{"compound": "monoclinic ordered Ba1.25Sr0.75Au", "space_group": "Cm", "method": "SevenNet-l3i5 (machine-learned potential)", "Voigt–Reuss–Hill shear modulus [GPa]": 4.16, "E_Hill [GPa]": 10.92, "highest Γ-point phonon frequency of the simulation cell [cm-1]": 113.1, "mixing energy relative to Ba2Au and Sr2Au in the P-3m1 structure [meV per atom]": 4.828, "Poisson's ratio νH in the Hill approximation": 0.312, "longitudinal acoustic velocity (polycrystalline average) [km s⁻¹]": 1.798}
{"compound": "monoclinic In2Ga3As4Sb", "space_group": "Cm", "method": "GFN1-xTB (tight binding)", "Voigt–Reuss–Hill shear modulus [GPa]": 20.81, "E_Hill [GPa]": 55.87, "Poisson's ratio νH in the Hill approximation": 0.342, "HV (empirical estimate) [GPa]": 3.142, "longitudinal acoustic velocity (polycrystalline average) [km s⁻¹]": 3.936, "polycrystalline transverse sound velocity [km s⁻¹]": 1.928}
{"compound": "tetragonal MgGa2SnN4", "space_group": "I-42m", "method": "PET-OMat-S (machine-learned potential)", "Voigt–Reuss–Hill shear modulus [GPa]": 80.18, "E_Hill [GPa]": 202.0, "C11 [GPa]": 200.8, "C12 [GPa]": 106.8, "C13 [GPa]": 108.2, "C33 [GPa]": 211.6}
{"compound": "Ga4Ge4Te3S", "space_group": "Pm", "method": "rVV10", "Voigt–Reuss–Hill shear modulus [GPa]": 18.81, "E_Hill [GPa]": 47.19, "highest Γ-point phonon frequency of the simulation cell [cm-1]": 277.0, "mixing energy relative to GaGeTe and GaGeS in the R-3m structure [meV per atom]": 7.891, "Poisson's ratio νH in the Hill approximation": 0.254}
{"compound": "cristobalite-like BPO4", "system": "4 GPa", "method": "r2SCAN", "Voigt–Reuss–Hill shear modulus [GPa]": 69.00, "E_Hill [GPa]": 160.2, "C11 [GPa]": 171.7, "C12 [GPa]": -27.47, "C13 [GPa]": 69.99}
{"compound": "cubic BaSn3Te4", "space_group": "Pm-3m", "method": "LDA", "Voigt–Reuss–Hill shear modulus [GPa]": 21.94, "E_Hill [GPa]": 56.77, "highest Γ-point phonon frequency of the simulation cell [cm-1]": 164.3, "Poisson's ratio νH in the Hill approximation": 0.294, "longitudinal acoustic velocity (polycrystalline average) [km s⁻¹]": 3.470, "polycrystalline transverse sound velocity [km s⁻¹]": 1.875}
{"compound": "rhombohedral AuPbAs", "space_group": "R3m", "method": "PET-MAD-S 1.6+D3(BJ) (machine-learned potential)", "Voigt–Reuss–Hill shear modulus [GPa]": 13.27, "E_Hill [GPa]": 36.10, "C11 [GPa]": 49.41, "C12 [GPa]": 20.29, "C13 [GPa]": 32.23, "C33 [GPa]": 193.3}
{"compound": "cubic perovskite BaSiO3", "method": "rigid-ion Morse (force field)", "Voigt–Reuss–Hill shear modulus [GPa]": 76.89, "E_Hill [GPa]": 204.3, "C11 [GPa]": 219.6, "C12 [GPa]": 188.7, "C44 [GPa]": 188.7, "Poisson's ratio νH in the Hill approximation": 0.329}